[r2SCAN+rVV10] a-SiO2 (4.1 OH/nm²), reaction O-H* + SiH2(NEt2)2 → O-SiH2(NEt2)* + HNEt2 (SiH2(NEt2)2 = bis(diethylamino)silane) at a full inhibitor layer of (dimethylamino)trimethylsilane (bound by SiMe3(NMe2) + H* → SiC3H9* + C2H7N; 2.8 per nm²), less one molecule per cell,, 1.45 nm² surface unit cell (remark: one patch of a glass that a learned potential made; the slab has a lower form): reacting H-N distance at the transition state = 1.09 Å, reacting Si-O distance at the transition state = 2.48 Å, reacting O-H distance at the transition state = 1.51 Å, reacting Si-N distance at the transition state = 1.88 Å
[r2SCAN+rVV10] amorphous Al2O3 with 7.2 OH per nm², reaction [C6H5N]H* + Mo(NMe2)4 → [C6H5N]Mo(NMe2)3* + HNMe2 (Mo(NMe2)4 = tetrakis(dimethylamido)molybdenum) at a full inhibitor layer of aniline (bound by aniline + OH* → C6H6N* + H2O; 4.5 per nm²), less one molecule per cell,, 1.11 nm² cell (remark: an unconfirmed saddle; its electronic state is in doubt; one patch of a glass that a learned potential made; the slab has a lower form): smaller reactive H-N separation at the transition state = 1.05 Å, max of the two reacting H-N distances at the TS = 1.88 Å, smaller reactive Mo-N separation at the transition state = 2.37 Å, max of the two reacting Mo-N distances at the TS = 3.12 Å
[r2SCAN+rVV10] amorphous TiO2 with 4.1 OH per nm², reaction O-H* + Hf(NMe2)4 → O-Hf(NMe2)3* + HNMe2 (Hf(NMe2)4 = tetrakis(dimethylamido)hafnium) at a full inhibitor layer of 3-hexyne (bound by hexyne + H* → C6H11*; 2.7 per nm²), less one molecule per cell,, 1.46 nm² cell (remark: one patch of a glass that a learned potential made): reacting H-N distance at the transition state = 1.58 Å, reacting Hf-O distance at the transition state = 2.35 Å, reacting O-H distance at the transition state = 1.03 Å, reacting Hf-N distance at the transition state = 2.38 Å
[r2SCAN+rVV10] a-HfO2 (6.7 OH/nm²), reaction O-H* + HfCp(NMe2)3 → O-Hf(C5H5)(NMe2)2* + HNMe2 (HfCp(NMe2)3 = (cyclopentadienyl)tris(dimethylamido)hafnium) at a full inhibitor layer of ethanethiol (bound by EtSH + OH* → C2H5S* + H2O; 3.3 per nm²), 1.19 nm² surface unit cell (remark: a surface atom is drawn up, over an unknown barrier; an unconfirmed saddle; one patch of a glass that a learned potential made): reacting H-N distance at the transition state = 1.47 Å, reacting Hf-O distance at the transition state = 2.31 Å, reacting O-H distance at the transition state = 1.09 Å, reacting Hf-N distance at the transition state = 2.21 Å
[r2SCAN+rVV10] clean Ru(0001), reaction [C2H2N3]H* + Hf(NMe2)4 → [C2H2N3]Hf(NMe2)3* + HNMe2 (Hf(NMe2)4 = tetrakis(dimethylamido)hafnium) at a full inhibitor layer of 1,2,4-triazole (bound by triazole → C2H3N3*; 3.8 per nm²), less one molecule per cell,, 1.57 nm² surface unit cell: smaller reactive H-N separation at the transition state = 1.29 Å, max of the two reacting H-N distances at the TS = 1.34 Å, smaller reactive Hf-N separation at the transition state = 2.24 Å, max of the two reacting Hf-N distances at the TS = 2.53 Å
[r2SCAN+rVV10] hydroxylated (-111) surface of monoclinic ZrO2, with 4.5 bridging OH groups per nm², reaction O-H* + Hf(NMe2)4 → O-Hf(NMe2)3* + HNMe2 (Hf(NMe2)4 = tetrakis(dimethylamido)hafnium) at a full inhibitor layer of bis(dimethylamino)dimethylsilane (bound by SiMe2(NMe2)2 + H* → SiC4H12N* + C2H7N; 2.3 per nm²), less one molecule per cell,, 1.33 nm² surface unit cell: reacting H-N distance at the transition state = 1.37 Å, reacting Hf-O distance at the transition state = 3.00 Å, reacting O-H distance at the transition state = 1.17 Å, reacting Hf-N distance at the transition state = 2.25 Å
[r2SCAN+rVV10] amorphous Si3N4 with surface densities of 4.3 NH2 and 4.3 NH per nm², reaction N-H* + Hf(NEtMe)4 → N-Hf(NEtMe)3* + HNEtMe (Hf(NEtMe)4 = tetrakis(ethylmethylamido)hafnium) at a full inhibitor layer of acetic acid (bound by AcOH + NH2* → C2H3O2* + NH3; 4.3 per nm²), less one molecule per cell,, 1.16 nm² surface unit cell (remark: one patch of a glass that a learned potential made; the slab has a lower form): smaller reactive H-N separation at the transition state = 1.23 Å, max of the two reacting H-N distances at the TS = 1.43 Å, smaller reactive Hf-N separation at the transition state = 2.23 Å, max of the two reacting Hf-N distances at the TS = 3.86 Å
[r2SCAN+rVV10] clean Cu(111), reaction [C4H9O3P]H* + Hf(NMe2)4 → [C4H9O3P]Hf(NMe2)3* + HNMe2 (Hf(NMe2)4 = tetrakis(dimethylamido)hafnium) at a full inhibitor layer of butylphosphonic acid (bound by BuPO3H2 → PC4H10O3* + ½ H2; 5.4 per nm²), less one molecule per cell,, 1.48 nm² surface unit cell (remark: the reference layer relaxed to a lower form): reacting H-N distance at the transition state = 1.04 Å, reacting Hf-O distance at the transition state = 2.80 Å, reacting O-H distance at the transition state = 1.82 Å, reacting Hf-N distance at the transition state = 2.27 Å
[r2SCAN+rVV10] Cu2O(100) with 5.6 bridging OH per nm² (a model of copper's native oxide), reaction O-H* + Hf(NMe2)4 → O-Hf(NMe2)3* + HNMe2 (Hf(NMe2)4 = tetrakis(dimethylamido)hafnium) at a full inhibitor layer of bis(dimethylamino)dimethylsilane (bound by SiMe2(NMe2)2 + H* → SiC4H12N* + C2H7N; 1.4 per nm²), less one molecule per cell,, 1.43 nm² cell (remark: an unconfirmed saddle): reacting H-N distance at the transition state = 1.53 Å, reacting Hf-O distance at the transition state = 2.35 Å, reacting O-H distance at the transition state = 1.08 Å, reacting Hf-N distance at the transition state = 2.15 Å